DFT results

r2SCAN on HSE06 geometries predicts that a Si interstitial in 4H-SiC (4H polytype, charge +3, spin 1/2, about C3v symmetry, nucleus: C with 4 Si at 1.89 to 1.91 Å, 2.68 Å from the atom with the most spin, mean of 3 alike) (remark: this charge is never the stable one; in a test radical the isotropic part was over 25% off the all-electron value) has a ¹³C Fermi contact term a of 25.8 MHz and a ¹³C anisotropic hyperfine parameter b (A∥ = a + 2b) of 4.18 MHz.
scalar-relativistic r2SCAN gives an isolated pair of neutral Cu and Br atoms (lowest electronic state found, the interaction energy over the bare nuclei's repulsion) (remark: not checked against measurements) a screening function φ(0.25 Å) of 0.177, a screening function φ(0.3 Å) of 0.140, a screening function φ(0.35 Å) of 0.108, a screening function φ(0.4 Å) of 0.0846, a screening function φ(0.45 Å) of 0.0681 and a screening function φ(0.5 Å) of 0.0553.
r2SCAN+rVV10 predicts that wurtzite AlN alloyed with In at 50% of the cation sites (fully relaxed, single Al24In24N48 SQS, single domain) (remark: not checked against measurements) has a C11 of 296 GPa, a C12 of 127 GPa, a C13 of 103 GPa, a C33 of 301 GPa and a C44 of 77 GPa.
r2SCAN-D4//ωB97X-D3(BJ) gives the gas-phase dissociative ionization e⁻ + CH2NMe2 → CH3N(CH)CH3 + H⁺ + 2 e⁻ (parent molecule: dimethylaminomethyl radical) (remark: not checked against measurements) a reaction threshold energy from thermochemistry at 0 K of 16.80 eV.
CCSD(T)//PBE0-D3(BJ) gives the gas-phase reaction HfMe2 → HfMe + Me (remark: not checked against measurements; spin-orbit coupling is treated only roughly) an enthalpy of bond dissociation at 298 K of 300.2 kJ/mol.
scalar-relativistic r2SCAN predicts that a free pair of neutral arsenic and mercury atoms (zero of energy at infinitely separated atoms, lowest electronic state obtained) (remark: not checked against measurements) has an interaction energy ΔE_int at 1.4 Å of 35.84 eV, an interaction energy ΔE_int at 1.5 Å of 23.02 eV, an interaction energy ΔE_int at 1.6 Å of 14.71 eV, an interaction energy ΔE_int at 1.8 Å of 5.829 eV, an interaction energy ΔE_int at 2 Å of 2.189 eV and an interaction energy ΔE_int at 2.2 Å of 0.835 eV.
LDA predicts that monoclinic (P21/c) Hf0.5Zr0.5O2 where Ga and Sc occupy 3.12% and 3.12% of the cation sites and compensating vacancies occupy 1.56% of the O sites (stress-free, Hf15Zr15GaScO63 SQS supercell, one configuration) (remark: not checked against measurements) has a relative energy with respect to the ferroelectric Pca2_1 phase of -42.1 meV per formula unit.
rev-vdW-DF2//r2SCAN+rVV10 predicts that the reaction [CH3S]* + Ru(tmm)(CO)3 → [CH3S]Ru(tmm)(CO)2* + CO (Ru(tmm)(CO)3 = tricarbonyl(trimethylenemethane)ruthenium) at a full inhibitor layer of methanethiol (bound by MeSH → CH3S* + ½ H2; 6.1 per nm²), less one molecule per cell, on clean Cu(111) (simulation cell cross-section 1.48 nm²) (remark: not checked against measurements; an unconfirmed saddle) has a ΔE_TS (vs. separated reactants) of 1.13 eV and an activation barrier relative to the adsorbed state of 1.83 eV.
r2SCAN+rVV10 predicts that the reaction O-[C3H9Si]* + MoCl5 → O-MoCl4* + [C3H9Si]Cl at a full inhibitor layer of (dimethylamino)trimethylsilane (bound by SiMe3(NMe2) + H* → SiC3H9* + C2H7N; 3.0 per nm²), less one molecule per cell, on hydroxylated monoclinic ZrO2(-111), with 4.5 bridging OH per nm² (1.33 nm² cell) (remark: an unconfirmed saddle; other bonds change too) has a Si–Cl distance of the forming or breaking bond in the activated complex of 2.39 Å, a Mo–O distance of the forming or breaking bond in the activated complex of 1.75 Å, a Si–O distance of the forming or breaking bond in the activated complex of 1.99 Å and a Mo–Cl distance of the forming or breaking bond in the activated complex of 2.52 Å.
r2SCAN predicts that an O atom (bonded to 4 In; to 3 In without the defect; 2.60 Å from the defect) at interstitial H (charge -1; as H on metal; nearest metals In at 1.8 Å, In at 1.9 Å, In at 2.6 Å, Zn at 3.2 Å and In at 3.6 Å) in a-InGaZnO4 obtained at a quenching rate of 270 K ps⁻¹ (remark: such values missed their lab check; a learned potential made the glass; usually not the lowest form at this charge) has a ¹⁷O QCC (C_Q) of 1.57 MHz and an electric field gradient asymmetry parameter of 0.52.
PBEsol (partly with r2SCAN force constants) + T-matrix and Boltzmann transport predicts that Hf on Al's site in wurtzite AlN (P63mc) (charge +1, no free-carrier scattering, 1e20 defects/cm³, 300 K, relaxation-time approximation) (remark: the same calculation in r2SCAN missed its lab check on dopants that give free carriers; the defect's scattering is probably a little low) has a frequency below which phonons carry 50% of the heat of 7.0 THz and a phonon mean free path at 50% cumulative thermal conductivity of 43 nm.
ωB97X-D3(BJ) predicts that the gas-phase reaction Si(CH3)3(N(CH3)2) + SiH(NH2)3 → SiH(CH3)3 + Si(NH2)3(N(CH3)2) (second reactant: a molecular model of a hydride on nitride; surface modeled: silicon nitride) has a r(Si–N) of the reacting bond in the first reactant of 1.74 Å, a Mayer bond order of the reacting Si-N bond in the first reactant of 1.07, a Hirshfeld charge q_Si in reactant 1 of 0.41 e, a second reactant's reacting Si–H bond length of 1.49 Å, a MBO(Si–H) for the reacting bond in the second reactant of 0.95 and a Hirshfeld charge on Si in the second reactant of 0.42 e.